First-principles data

Cu1 Ge1 P1 Se1 (R3m) | r2SCAN meta-GGA | a* − b* 0.5
Ga2 Mo1 Ti3 (P-3m1) | r2SCAN meta-GGA | a* − b* 0.5
Pd5 Se2 Sn1 (I4/mmm) | r²SCAN+rVV10 | a* − b* 1.6
Li2 Si2 Sr1 Zn2 (R-3m) | r2SCAN meta-GGA | a* − b* 0.8
La4 Te3 (I-43d) | r²SCAN+rVV10 | a* − b* -21.2
ε1-Cu₃Ge | r2SCAN meta-GGA | a* − b* 5.2
Cr5 S2 Se6 (C2/m), wavelength: 633, thickness: 10 | r2SCAN meta-GGA | a* − b* 4.6
Ga3 Pu2 Zn1 (P6₃/mmc) | r2SCAN meta-GGA | a* − b* -4.4
Pr4SiSe3 (I4/mmm) | r²SCAN+rVV10 | a* − b* 1.4
Ge2 N1 Y4 (I4/mmm) | r2SCAN meta-GGA | a* − b* -15
monoclinic Cr₃Se₄ | r2SCAN meta-GGA | a* − b* 5.4
Mg2Cu3Ge (P63/mmc) | r2SCAN meta-GGA | a* − b* -5.8